Formula, Space group, Functional, Remark, Energy relative to the Pnma structure [meV/atom]
O₃ScY, P6₃/mmc, HSE, doubtful: it includes the strain energy of another functional's geometry, 5.47